Computed values

crystal, system, theory, remark, thermodynamically stable charge state for all Fermi levels in the GaAs gap [e]
Ga DB (As_3 back-bonds) with added F near the HfO2/GaAs(110) interface, "0.9 Å into GaAs from interface 1 (top (110) face of GaAs, in contact with HfO2)", HISS, one site in one model; shallow levels aren't counted; a lower structure may be missing; the passivant also bonds to other atoms, 0.00